Calculated properties

step in which adsorbed RhCl(PF3)2 and adsorbed AlCl2 react to give adsorbed Rh(PF3)2 and adsorbed AlCl3 on Al/Rh-terminated RhAl(110) / harmonic transition-state theory on rev-vdW-DF2 (remark: this method missed its lab check on barriers; a lower minimum lies just before the saddle) / log10 of the forward rate constant in s⁻¹ (200 °C, per site at unit coverages) 13.0 / log10 of the forward rate constant in s⁻¹ (300 °C, per site at unit coverages) 13.0 / log10 of the forward rate constant in s⁻¹ (400 °C, per site at unit coverages) 12.9
non-crystalline In–Ga–Zn oxide with [In]:[Ga]:[Zn] = 1:1:2, Ga atom (bonded to 4 O at 1.82 to 1.86 Å), pristine structure from quench run 1 / r2SCAN (remark: such values missed their lab check; a learned potential made the glass) / quadrupole coupling C_Q of ⁷¹Ga 11.4 MHz / field-gradient asymmetry η 0.56
Pca2_1 Hf0.5Zr0.5O2 (011) slab in vacuum (8 cation layers), polar axis c, Hf and Zr in alternate planes, at -3% biaxial strain, bare, faces named by its polarization as cut / HSE06 on r2SCAN+rVV10 geometries (remark: not checked against measurements; the film left that phase as it relaxed, and what it became depends on the search; the k-mesh can miss a band edge) / ionisation energy (polarization's positive face) 6.64 eV / ionisation energy (polarization's negative face) 6.64 eV / electron affinity (polarization's positive face) 1.64 eV / electron affinity (polarization's negative face) 1.63 eV / calculated band gap (counting any surface states) 5.00 eV
reaction CpH* → (Cp)* + H* on Si-terminated hexagonal MoSi2(10-11) / harmonic transition-state theory on optB88-vdW//rev-vdW-DF2 (remark: the same calculation in rev-vdW-DF2 missed its lab check on barriers) / log10 of the forward rate constant in s⁻¹ (200 °C) 4.3 / log10 of the forward rate constant in s⁻¹ (300 °C) 5.8 / log10 of the forward rate constant in s⁻¹ (400 °C) 6.9 / log10 of the backward rate constant in s⁻¹ (300 °C, per site at unit coverages) 6.5 / log10 of the reaction probability per collision from the gas (300 °C) -1.0
gaseous SnF4(PH3)⁻, doublet, in loosely held pieces, anion of: tetrafluoro(phosphine)tin / ωB97X-D3(BJ) / shortest Sn-F distance 1.952 Å / Sn-P distance 4.174 Å
bilayer MoSe2 (0° twist, sliding from AbA BcB to AbA CaC), εxx = εyy = -4%, atomic planes listed from the bottom, A/B/C for anions and a/b/c for cations / LDA (remark: not checked against measurements) / lattice constant (fixed at the lone layer's with this strain) 3.114 Å / change in the electrostatic potential step (vacuum above minus below) 94.1 mV / switchable 2D polarization (half the magnitude of the change in the vertical dipole per area) 0.416 pC/m / sliding barrier 15.90 meV per unit cell / sliding barrier per area 1.892 meV/Å² / peak interlayer shear stress 537 MPa
S monovacancy in free-standing puckered GeS monolayer / rev-vdW-DF2 (remark: an unsure charge correction; such values missed their lab check) / transition level above valence band (-1/-2) 2.22 eV / transition level below conduction band (-1/-2) -0.57 eV / transition level relative to the vacuum level (-1/-2) -2.93 eV
monoclinic (P21/c) Hf0.5Zr0.5O2 with Al on 6.25% of the cation sites, Y on 6.25% of the cation sites and compensating vacancies on 3.12% of the O sites, stress-free, one quasi-random Hf14Zr14Al2Y2O62 cell / r2SCAN+rVV10 / monoclinic angle 99.3 degrees / volume per cation site 34.71 Å³